LDA run on antiparallel bilayer of BN sliding from Ab Ba to Ab Cb stacking, bottom-up stacking notation, uppercase anions (remark: not checked against measurements) finished: in-plane lattice constant held at the single-layer value = 2.489 Å, sliding barrier (out of Ab Ba stacking) = 4.99 meV per unit cell, sliding barrier per area (out of Ab Ba stacking) = 0.930 meV/Å², sliding barrier (out of Ab Cb stacking) = 2.32 meV per unit cell, peak interlayer shear stress (out of Ab Ba stacking) = 288 MPa
r2SCAN+rVV10 run on a 5-layer stack of WS2 in AbA BcB CbC BcB CaC stacking, sites lettered from the bottom, anions in capitals finished: in-plane lattice constant held at the single-layer value = 3.173 Å
r2SCAN+rVV10 run on antiparallel bilayer of WSe2 sliding from AbA BaB to AbA CbC stacking, bottom-up stacking notation, uppercase anions finished: in-plane lattice constant held at the single-layer value = 3.303 Å
optB86b-vdW run on few-layer MoS₂ (N = 3) with an AbA-BcB-CaC stacking pattern, bottom-up stacking notation, uppercase anions (remark: not checked against measurements) finished: in-plane lattice constant held at the single-layer value = 3.161 Å, interlayer binding energy per interface = 25.18 meV/Å², ΔV (top vacuum − bottom vacuum) = -118.2 mV, 2D polarization Pz (+z upward, normal to the layers) = -1.047 pC/m